Relaxed structures from a DFT study of interstitial S at the ⟨100⟩ edge dislocation in Mo (Im-3m)

They can include metastable forms and reference structures, such as a clean host or a free molecule. Learned potentials proposed many of the starting structures, and made any amorphous part.

The defect in the dipole's cell (Mo588S), relaxed in PBEsol with the first 384 atoms held:
589
Lattice="33.1361 0 0 0.0801 30.9729 2.2131 0 0 8.8525" pbc="T T T"
Mo 2.434 0.115 2.214
Mo 15.677 0.063 2.215
Mo 5.752 0.269 2.214
Mo 12.323 0.321 2.215
Mo 9.05 0.395 2.215
Mo 30.522 2.029 2.214
Mo 17.471 2.063 2.214
Mo 0.67 2.172 2.214
Mo 3.99 2.324 2.214
Mo 14.122 2.3 2.215
Mo 7.349 2.524 2.214
Mo 10.694 2.629 2.215
Mo 22.416 4.029 2.215
Mo 25.617 4.036 2.215
Mo 19.206 4.133 2.215
Mo 28.83 4.128 2.214
Mo 15.973 4.303 2.215
Mo 32.056 4.253 2.214
Mo 2.166 4.386 2.214
Mo 5.458 4.538 2.214
Mo 12.685 4.525 2.216
Mo 8.857 4.796 2.215
Mo 24.039 6.228 2.215
Mo 20.884 6.273 2.215
Mo 27.196 6.273 2.215
Mo 17.724 6.394 2.215
Mo 30.359 6.372 2.214
Mo 0.39 6.494 2.215
Mo 3.573 6.622 2.215
Mo 11.289 6.626 2.218
Mo 14.548 6.554 2.215
Mo 6.757 6.777 2.215
Mo 19.416 8.543 2.215
Mo 22.511 8.459 2.215
Mo 25.614 8.457 2.215
Mo 28.721 8.528 2.214
Mo 31.82 8.642 2.214
Mo 16.344 8.687 2.215
Mo 1.76 8.773 2.214
Mo 13.34 8.846 2.216
Mo 4.787 8.926 2.214
Mo 7.712 9.121 2.216
Mo 10.466 9.086 2.216
Mo 21.018 10.728 2.215
Mo 24.078 10.677 2.214
Mo 27.144 10.715 2.214
Mo 30.202 10.817 2.214
Mo 17.98 10.856 2.215
Mo 0.104 10.951 2.214
Mo 14.979 11.032 2.215
Mo 3.113 11.105 2.214
Mo 12.019 11.245 2.215
Mo 6.087 11.284 2.215
Mo 9.059 11.44 2.216
Mo 22.566 12.93 2.214
Mo 25.606 12.921 2.214
Mo 19.54 13.039 2.215
Mo 28.644 13.005 2.214
Mo 31.664 13.139 2.214
Mo 16.539 13.212 2.215
Mo 1.531 13.295 2.214
Mo 13.554 13.409 2.215
Mo 4.524 13.46 2.214
Mo 7.526 13.598 2.215
Mo 10.556 13.59 2.215
Mo 33.128 15.487 2.214
Mo 2.993 15.645 2.214
Mo 15.066 15.583 2.214
Mo 6.005 15.781 2.215
Mo 9.036 15.83 2.215
Mo 12.066 15.757 2.214
Mo 1.456 17.835 2.215
Mo 13.58 17.935 2.214
Mo 4.477 17.969 2.215
Mo 10.555 18.044 2.214
Mo 7.514 18.054 2.215
Mo 2.918 20.157 2.215
Mo 12.102 20.246 2.214
Mo 5.977 20.26 2.215
Mo 9.043 20.297 2.214
Mo 4.4 22.446 2.214
Mo 7.506 22.517 2.214
Mo 10.61 22.515 2.213
Mo 2.761 24.602 2.214
Mo 5.925 24.702 2.214
Mo 9.081 24.747 2.214
Mo 12.236 24.702 2.214
Mo 4.29 26.847 2.214
Mo 7.504 26.938 2.214
Mo 10.705 26.945 2.214
Mo 2.599 28.945 2.214
Mo 5.874 29.08 2.214
Mo 12.366 29.101 2.214
Mo 9.124 29.161 2.214
Mo 0.778 0.038 4.427
Mo 4.091 0.192 4.427
Mo 13.983 0.196 4.428
Mo 7.407 0.346 4.428
Mo 10.68 0.395 4.428
Mo 32.161 2.1 4.427
Mo 2.322 2.247 4.427
Mo 15.801 2.174 4.428
Mo 5.661 2.414 4.427
Mo 12.339 2.514 4.428
Mo 9 2.595 4.428
Mo 24.013 4.018 4.428
Mo 20.811 4.069 4.428
Mo 27.222 4.077 4.428
Mo 17.583 4.215 4.428
Mo 30.44 4.188 4.428
Mo 0.538 4.319 4.428
Mo 14.342 4.405 4.428
Mo 3.791 4.456 4.427
Mo 7.144 4.661 4.428
Mo 10.455 4.899 4.429
Mo 22.459 6.238 4.428
Mo 25.615 6.241 4.428
Mo 19.301 6.326 4.428
Mo 28.774 6.317 4.427
Mo 31.938 6.432 4.428
Mo 16.128 6.475 4.428
Mo 1.97 6.557 4.427
Mo 12.932 6.615 4.43
Mo 5.148 6.69 4.428
Mo 8.415 6.878 4.427
Mo 24.06 8.447 4.428
Mo 20.96 8.493 4.428
Mo 27.167 8.486 4.428
Mo 17.872 8.609 4.428
Mo 30.271 8.582 4.427
Mo 0.225 8.705 4.427
Mo 3.281 8.844 4.428
Mo 14.824 8.769 4.429
Mo 11.86 8.926 4.429
Mo 6.259 9.002 4.428
Mo 9.098 9.301 4.43
Mo 22.546 10.692 4.428
Mo 25.611 10.685 4.427
Mo 19.496 10.786 4.428
Mo 28.675 10.76 4.427
Mo 16.474 10.94 4.428
Mo 31.725 10.88 4.427
Mo 1.613 11.026 4.427
Mo 13.495 11.123 4.428
Mo 4.602 11.191 4.428
Mo 7.555 11.398 4.428
Mo 10.557 11.389 4.429
Mo 24.086 12.912 4.427
Mo 21.05 12.973 4.428
Mo 27.127 12.953 4.427
Mo 18.036 13.118 4.428
Mo 30.156 13.068 4.427
Mo 0.031 13.216 4.427
Mo 15.046 13.31 4.428
Mo 3.028 13.378 4.427
Mo 6.022 13.54 4.428
Mo 12.062 13.508 4.428
Mo 9.043 13.622 4.428
Mo 31.628 15.407 4.428
Mo 16.56 15.487 4.427
Mo 1.492 15.567 4.427
Mo 4.498 15.715 4.428
Mo 13.567 15.676 4.427
Mo 7.518 15.821 4.428
Mo 10.553 15.811 4.428
Mo 33.089 17.759 4.428
Mo 2.965 17.906 4.428
Mo 5.994 18.022 4.428
Mo 12.071 18.002 4.427
Mo 9.035 18.062 4.428
Mo 1.396 20.094 4.428
Mo 4.446 20.214 4.428
Mo 13.624 20.189 4.427
Mo 7.51 20.289 4.427
Mo 10.575 20.283 4.427
Mo 2.85 22.392 4.428
Mo 5.954 22.488 4.427
Mo 9.06 22.527 4.427
Mo 12.161 22.481 4.427
Mo 4.346 24.657 4.427
Mo 7.506 24.734 4.427
Mo 10.661 24.736 4.427
Mo 2.68 26.786 4.427
Mo 5.898 26.898 4.427
Mo 12.31 26.905 4.427
Mo 9.107 26.956 4.427
Mo 0.96 28.874 4.427
Mo 4.24 29.016 4.427
Mo 14.005 29.014 4.428
Mo 7.503 29.132 4.427
Mo 10.745 29.151 4.428
Mo 32.342 30.936 4.427
Mo 2.434 0.115 6.641
Mo 15.677 0.063 6.641
Mo 5.753 0.269 6.64
Mo 12.323 0.321 6.641
Mo 9.05 0.395 6.641
Mo 30.522 2.029 6.641
Mo 17.471 2.063 6.641
Mo 0.67 2.172 6.641
Mo 3.99 2.324 6.64
Mo 14.122 2.3 6.641
Mo 7.349 2.524 6.641
Mo 10.694 2.629 6.641
Mo 22.416 4.029 6.641
Mo 25.617 4.036 6.641
Mo 19.206 4.133 6.641
Mo 28.83 4.128 6.641
Mo 15.973 4.303 6.641
Mo 32.056 4.253 6.641
Mo 2.166 4.386 6.641
Mo 5.458 4.538 6.64
Mo 12.685 4.525 6.642
Mo 8.857 4.797 6.641
Mo 24.039 6.228 6.641
Mo 20.884 6.273 6.641
Mo 27.196 6.273 6.641
Mo 17.724 6.394 6.641
Mo 30.359 6.372 6.64
Mo 0.39 6.494 6.641
Mo 3.573 6.622 6.641
Mo 11.289 6.626 6.643
Mo 14.548 6.554 6.642
Mo 6.757 6.777 6.641
Mo 19.416 8.543 6.641
Mo 22.511 8.459 6.641
Mo 25.614 8.457 6.641
Mo 28.721 8.528 6.641
Mo 31.82 8.642 6.64
Mo 16.344 8.687 6.642
Mo 1.76 8.773 6.64
Mo 13.34 8.846 6.643
Mo 4.787 8.926 6.641
Mo 7.712 9.121 6.642
Mo 10.466 9.086 6.643
Mo 21.018 10.728 6.641
Mo 24.078 10.677 6.641
Mo 27.144 10.715 6.64
Mo 30.202 10.817 6.64
Mo 17.98 10.856 6.641
Mo 0.104 10.951 6.64
Mo 14.979 11.032 6.641
Mo 3.113 11.105 6.64
Mo 12.019 11.245 6.641
Mo 6.087 11.284 6.641
Mo 9.059 11.44 6.642
Mo 22.566 12.93 6.641
Mo 25.606 12.921 6.64
Mo 19.54 13.039 6.641
Mo 28.644 13.005 6.64
Mo 31.664 13.139 6.64
Mo 16.539 13.212 6.641
Mo 1.531 13.295 6.64
Mo 13.554 13.409 6.641
Mo 4.524 13.46 6.64
Mo 7.526 13.598 6.641
Mo 10.556 13.59 6.641
Mo 33.128 15.487 6.64
Mo 2.993 15.645 6.641
Mo 15.066 15.583 6.64
Mo 6.005 15.781 6.641
Mo 9.036 15.83 6.641
Mo 12.066 15.757 6.641
Mo 1.456 17.835 6.641
Mo 13.58 17.935 6.64
Mo 4.477 17.969 6.641
Mo 10.555 18.044 6.64
Mo 7.514 18.054 6.641
Mo 2.918 20.157 6.641
Mo 12.102 20.246 6.64
Mo 5.977 20.26 6.641
Mo 9.043 20.297 6.64
Mo 4.4 22.446 6.641
Mo 7.506 22.517 6.64
Mo 10.61 22.515 6.64
Mo 2.761 24.602 6.641
Mo 5.925 24.702 6.64
Mo 9.081 24.747 6.64
Mo 12.236 24.702 6.64
Mo 4.29 26.847 6.64
Mo 7.504 26.938 6.64
Mo 10.705 26.945 6.64
Mo 2.599 28.945 6.64
Mo 5.874 29.08 6.64
Mo 12.366 29.101 6.641
Mo 9.124 29.161 6.64
Mo 0.778 0.038 8.854
Mo 4.091 0.192 8.854
Mo 13.983 0.196 8.854
Mo 7.407 0.346 8.854
Mo 10.68 0.395 8.855
Mo 32.161 2.1 8.854
Mo 2.322 2.247 8.854
Mo 15.801 2.174 8.855
Mo 5.661 2.414 8.854
Mo 12.339 2.514 8.855
Mo 9 2.595 8.855
Mo 24.013 4.018 8.855
Mo 20.811 4.069 8.854
Mo 27.222 4.077 8.854
Mo 17.583 4.215 8.854
Mo 30.44 4.188 8.854
Mo 0.538 4.319 8.854
Mo 14.341 4.405 8.855
Mo 3.791 4.456 8.854
Mo 7.144 4.661 8.855
Mo 10.456 4.897 8.856
Mo 22.459 6.238 8.855
Mo 25.615 6.241 8.855
Mo 19.301 6.326 8.855
Mo 28.774 6.317 8.854
Mo 31.938 6.432 8.855
Mo 16.128 6.475 8.855
Mo 1.97 6.557 8.854
Mo 12.932 6.615 8.857
Mo 5.148 6.69 8.855
Mo 8.415 6.878 8.854
Mo 24.06 8.447 8.855
Mo 20.96 8.493 8.855
Mo 27.167 8.486 8.854
Mo 17.872 8.609 8.855
Mo 30.271 8.582 8.854
Mo 0.225 8.705 8.854
Mo 3.281 8.844 8.854
Mo 14.824 8.769 8.856
Mo 11.86 8.926 8.856
Mo 6.259 9.002 8.855
Mo 9.098 9.301 8.856
Mo 22.546 10.692 8.854
Mo 25.611 10.685 8.854
Mo 19.496 10.786 8.855
Mo 28.675 10.76 8.854
Mo 16.474 10.94 8.855
Mo 31.725 10.88 8.854
Mo 1.613 11.026 8.854
Mo 13.495 11.123 8.855
Mo 4.602 11.192 8.854
Mo 7.555 11.398 8.854
Mo 10.557 11.389 8.855
Mo 24.086 12.912 8.854
Mo 21.05 12.973 8.854
Mo 27.127 12.953 8.854
Mo 18.036 13.118 8.855
Mo 30.156 13.068 8.854
Mo 0.031 13.216 8.854
Mo 15.046 13.31 8.855
Mo 3.028 13.378 8.854
Mo 6.022 13.54 8.855
Mo 12.062 13.508 8.855
Mo 9.043 13.622 8.855
Mo 31.628 15.407 8.854
Mo 16.56 15.487 8.854
Mo 1.492 15.567 8.854
Mo 4.498 15.715 8.855
Mo 13.567 15.676 8.854
Mo 7.518 15.821 8.855
Mo 10.553 15.811 8.854
Mo 33.089 17.759 8.855
Mo 2.965 17.906 8.854
Mo 5.994 18.022 8.855
Mo 12.071 18.002 8.854
Mo 9.035 18.062 8.854
Mo 1.396 20.094 8.855
Mo 4.446 20.214 8.854
Mo 13.624 20.189 8.854
Mo 7.51 20.289 8.854
Mo 10.575 20.283 8.854
Mo 2.85 22.392 8.854
Mo 5.954 22.488 8.854
Mo 9.06 22.527 8.854
Mo 12.161 22.481 8.854
Mo 4.346 24.657 8.854
Mo 7.506 24.734 8.854
Mo 10.661 24.736 8.853
Mo 2.68 26.786 8.854
Mo 5.898 26.898 8.854
Mo 12.31 26.905 8.854
Mo 9.107 26.956 8.854
Mo 0.96 28.874 8.854
Mo 4.24 29.016 8.854
Mo 14.005 29.014 8.854
Mo 7.503 29.132 8.854
Mo 10.745 29.151 8.854
Mo 32.342 30.936 8.854
Mo 24.004 1.816 2.212
Mo 20.755 1.893 2.214
Mo 27.247 1.885 2.214
Mo 24.086 15.145 2.213
Mo 21.058 15.217 2.214
Mo 27.116 15.191 2.214
Mo 30.128 15.326 2.214
Mo 18.056 15.387 2.214
Mo 22.571 17.394 2.213
Mo 25.594 17.376 2.213
Mo 28.6 17.511 2.214
Mo 19.57 17.562 2.213
Mo 31.591 17.676 2.215
Mo 16.583 17.762 2.213
Mo 24.079 19.569 2.212
Mo 21.109 19.713 2.214
Mo 27.051 19.673 2.215
Mo 18.141 19.935 2.212
Mo 30.021 19.862 2.214
Mo 33.023 20.021 2.215
Mo 15.138 20.115 2.213
Mo 22.696 21.9 2.227
Mo 25.455 21.878 2.225
Mo 19.786 22.11 2.214
Mo 28.365 22.051 2.216
Mo 31.376 22.197 2.214
Mo 1.307 22.333 2.215
Mo 16.771 22.281 2.213
Mo 13.703 22.43 2.214
Mo 26.419 24.228 2.245
Mo 21.707 24.261 2.238
Mo 29.593 24.346 2.21
Mo 18.538 24.414 2.209
Mo 32.745 24.482 2.214
Mo 15.387 24.579 2.213
Mo 24.066 26.282 2.231
Mo 27.692 26.428 2.218
Mo 20.428 26.469 2.218
Mo 30.957 26.592 2.215
Mo 1.065 26.723 2.214
Mo 17.158 26.675 2.215
Mo 13.917 26.841 2.214
Mo 22.349 28.473 2.216
Mo 25.785 28.458 2.219
Mo 29.13 28.641 2.214
Mo 18.985 28.695 2.213
Mo 32.447 28.803 2.214
Mo 15.649 28.911 2.215
Mo 24.074 30.576 2.209
Mo 20.781 30.698 2.212
Mo 27.358 30.678 2.213
Mo 17.433 30.92 2.214
Mo 30.677 30.858 2.214
Mo 24.051 24.211 3.881
Mo 22.382 1.839 4.427
Mo 25.623 1.837 4.428
Mo 19.112 1.976 4.426
Mo 28.878 1.954 4.427
Mo 22.569 15.165 4.425
Mo 25.603 15.152 4.425
Mo 19.555 15.297 4.426
Mo 28.624 15.255 4.426
Mo 24.082 17.354 4.424
Mo 27.104 17.426 4.428
Mo 21.064 17.459 4.426
Mo 30.097 17.59 4.428
Mo 18.076 17.659 4.427
Mo 15.085 17.854 4.427
Mo 22.58 19.59 4.43
Mo 25.58 19.567 4.431
Mo 19.629 19.837 4.424
Mo 28.533 19.778 4.426
Mo 31.517 19.944 4.428
Mo 16.645 20.029 4.427
Mo 24.082 21.705 4.426
Mo 21.266 22.013 4.413
Mo 26.891 21.962 4.414
Mo 29.86 22.118 4.428
Mo 18.291 22.19 4.425
Mo 32.904 22.269 4.428
Mo 15.243 22.363 4.426
Mo 20.136 24.321 4.44
Mo 28 24.27 4.441
Mo 31.151 24.415 4.427
Mo 1.182 24.544 4.428
Mo 16.981 24.498 4.426
Mo 13.816 24.648 4.427
Mo 22.189 26.279 4.421
Mo 25.932 26.252 4.424
Mo 29.324 26.51 4.431
Mo 18.794 26.572 4.429
Mo 32.582 26.657 4.428
Mo 15.533 26.76 4.427
Mo 24.065 28.359 4.429
Mo 27.425 28.52 4.433
Mo 20.702 28.552 4.433
Mo 30.789 28.728 4.43
Mo 17.317 28.806 4.43
Mo 22.434 30.623 4.435
Mo 25.712 30.614 4.435
Mo 19.118 30.806 4.428
Mo 29.017 30.771 4.429
Mo 24.098 26.129 6.514
Mo 24.005 1.816 6.64
Mo 20.755 1.893 6.64
Mo 27.247 1.885 6.64
Mo 24.085 15.143 6.64
Mo 21.056 15.214 6.64
Mo 27.118 15.188 6.64
Mo 30.129 15.326 6.641
Mo 18.055 15.387 6.641
Mo 22.568 17.38 6.641
Mo 25.598 17.363 6.642
Mo 28.605 17.506 6.641
Mo 19.566 17.558 6.639
Mo 31.594 17.675 6.642
Mo 16.581 17.76 6.64
Mo 24.079 19.517 6.64
Mo 21.1 19.696 6.637
Mo 27.061 19.655 6.639
Mo 18.141 19.934 6.639
Mo 30.022 19.86 6.641
Mo 33.023 20.022 6.642
Mo 15.138 20.115 6.64
Mo 22.676 21.823 6.612
Mo 25.483 21.793 6.619
Mo 28.363 22.037 6.641
Mo 19.792 22.096 6.639
Mo 31.373 22.201 6.641
Mo 1.306 22.332 6.641
Mo 16.776 22.284 6.639
Mo 13.705 22.429 6.64
Mo 21.722 24.243 6.595
Mo 26.425 24.198 6.6
Mo 29.584 24.344 6.638
Mo 18.551 24.412 6.636
Mo 32.742 24.482 6.641
Mo 15.39 24.578 6.639
Mo 27.669 26.417 6.644
Mo 20.447 26.46 6.643
Mo 30.957 26.587 6.641
Mo 1.066 26.723 6.641
Mo 17.158 26.67 6.641
Mo 13.916 26.841 6.641
Mo 22.399 28.423 6.639
Mo 25.738 28.414 6.641
Mo 29.116 28.635 6.644
Mo 18.998 28.688 6.642
Mo 32.446 28.803 6.64
Mo 15.65 28.91 6.641
Mo 24.074 30.577 6.639
Mo 20.785 30.697 6.645
Mo 27.356 30.678 6.644
Mo 17.435 30.92 6.641
Mo 30.676 30.857 6.641
S 24.073 23.809 7.346
Mo 22.58 19.598 8.85
Mo 24.077 21.692 8.845
Mo 20.143 24.321 8.841
Mo 27.99 24.271 8.842
Mo 24.066 28.322 8.829
Mo 22.437 30.617 8.847
Mo 25.71 30.609 8.848
Mo 22.382 1.836 8.853
Mo 25.623 1.835 8.853
Mo 19.112 1.977 8.854
Mo 28.878 1.955 8.855
Mo 22.569 15.164 8.855
Mo 25.603 15.151 8.854
Mo 19.555 15.298 8.855
Mo 28.624 15.256 8.855
Mo 24.082 17.356 8.856
Mo 27.104 17.425 8.853
Mo 21.063 17.459 8.852
Mo 30.097 17.591 8.854
Mo 18.076 17.66 8.853
Mo 15.085 17.854 8.853
Mo 25.578 19.578 8.852
Mo 19.633 19.842 8.855
Mo 28.53 19.783 8.857
Mo 31.515 19.945 8.854
Mo 16.647 20.03 8.853
Mo 21.269 22.013 8.858
Mo 26.888 21.966 8.863
Mo 29.859 22.12 8.854
Mo 18.291 22.192 8.85
Mo 32.903 22.269 8.854
Mo 15.244 22.363 8.852
Mo 31.15 24.416 8.856
Mo 1.181 24.544 8.853
Mo 16.982 24.499 8.854
Mo 13.817 24.648 8.852
Mo 22.173 26.289 8.869
Mo 25.954 26.264 8.875
Mo 29.322 26.506 8.852
Mo 18.796 26.569 8.85
Mo 32.582 26.658 8.853
Mo 15.534 26.76 8.853
Mo 20.712 28.541 8.851
Mo 27.415 28.51 8.852
Mo 30.787 28.726 8.851
Mo 17.319 28.804 8.852
Mo 19.117 30.807 8.852
Mo 29.017 30.771 8.853
Mo 24.064 24.143 9.764
